* Cl-covered Si(001)-2×1 with rebonded SB steps, reaction SiH2(g) + Cl* → SiH2Cl* (insertion in a surface bond) at a surface Si atom that is rebonded to a step, 4.73 nm² cell: transition-state theory on rev-vdW-DF2//r²SCAN+rVV10 (remark: not checked against measurements; a higher saddle may lie on the way) log10 of the rate constant of crossing the barrier in s⁻¹ (from the adsorbed state, 400 °C) 5.3, log10 of the rate constant of crossing the barrier in s⁻¹ (from the adsorbed state, 600 °C) 7.1, log10 of the rate constant of crossing the barrier in s⁻¹ (from the adsorbed state, 800 °C) 8.3, log10 of the rate constant of crossing the barrier in s⁻¹ (from the adsorbed state, 1000 °C) 9.1